First-principles data

Compound & Symmetry & Case & measured & Theory & Result \\
\hline
AgHgBF$_{10}$ & R$\bar{3}$, no. 148 & (0001)-oriented surface & - & r2SCAN+rVV10 & IE (semilocal DFT) 10.78 eV; semilocal electron affinity χ = E$_{vac}$ − E$_C$ 9.20 eV \\
AuCoFe$_2$ & P4/nmm, no. 129 & - & - & r2SCAN & average volume per atom 13 Å^3/atom \\
Zr3Te2 & I4/mmm & (001) surface & - & optB86b-vdW & surface formation energy 0.2 J m-2 \\
Zn(OH)2 & P-3m1 & - & - & r2SCAN+rVV10 & compression modulus 68 GPa \\
TlCs$_7$SbTe$_4$F$_{23}$ & P1, no. 1 & - & - & HSE06 & theoretical band gap E$_g$ 3.0 eV \\
Ir$_3$Ba$_2$O$_{10}$ & C2/m, no. 12 & (100)-oriented surface & - & the study of adsorption in BEEF-vdW (on RPBE's structures) & BEEF-vdW error estimate for E$_{ads}$(O) 0.13 eV; BEEF-vdW ensemble spread in ΔE$_{ads}$(OOH) 0.34 eV; BEEF-vdW ensemble uncertainty in the adsorption energy difference between O and OOH 0.25 eV \\
FeAl10Mo9O30 & P1 & - & - & r2SCAN+U & maximum magnetic moment on an individual atom 3.96 μ_B; saturation magnetisation μ_0M_s 0.00 T; energy change from FM to the most stable non-FM ordering -63 meV per magnetic atom \\
TiTl$_4$O$_4$ & I$\bar{4}$, no. 82 & - & - & r2SCAN+rVV10 & mass density 8.33 g cm⁻³; E$_{compound}$ − E$_{competing}$ phases 74 meV per atom; cohesion energy 4.41 eV per atom \\
Hf$_{15}$Sc$_{13}$Nd$_2$N$_{30}$ & C2/m, no. 12 & - & - & r2SCAN & formation energy -2.0 eV per atom \\
RbHf5N6 & P63/mmc & - & - & r2SCAN & net magnetic moment μ 0.0 μB per atom \\
Cd$_2$YbCa$_2$As$_2$Se$_2$ & R$\bar{3}$m, no. 166 & - & - & r2SCAN & mass density 5.81 g cm⁻³; E$_{compound}$ − E$_{competing}$ phases 23 meV per atom; cohesion energy 3.54 eV per atom \\
PbTlTa$_2$Hf$_4$B$_8$ & Imm2, no. 44 & - & - & r2SCAN & formation energy -0.8 eV per atom \\
Sc$_{20}$KSe$_{30}$ & P2/m, no. 10 & - & - & r2SCAN & mass density 4.05 g cm⁻³; E$_{compound}$ − E$_{competing}$ phases 29 meV per atom; cohesion energy 5.02 eV per atom; density of states at the Fermi energy 0.20 per eV per atom \\
Cu$_{21}$Pt$_8$Mg$_{14}$Ba$_2$ & R$\bar{3}$m, no. 166 & - & - & r2SCAN & surface energy of the most stable facet and termination 0.14 J m-2; work function of the most stable termination of the lowest-energy surface 1.87 eV \\
AgCl & F$\bar{4}$3m, no. 216 & (100)-oriented surface & AgCl (Fm-3m): ionisation energy 6 eV (photoemission threshold) & r2SCAN+rVV10 & ionization energy 6.4 eV \\
KTaTeO6 & P41 & - & - & HSE06 & theoretical smallest direct gap 3.96 eV; mass density 5.46 g cm⁻³; E$_{compound}$ − E$_{competing}$ phases -76 meV per atom \\